Computed values

crystal	system	method	remark	Rice-Wang change in the work of separation per solute atom (negative if embrittling) (solute on the Cu fracture surface) [eV]
Pb at the coincidence interface of Cu(111) with β-Si3N4(0001)	one solute atom per 0.50 nm², matched at 9:1 surface cells, rotated by 0°, Si3N4 strained by -0.3% and -0.3%	RPBE	the same calculation in r2SCAN missed its lab check; an idealized interface, with no sites tried inside the Si3N4; the conductor would break within itself first; the fracture surfaces are metastable	-1.39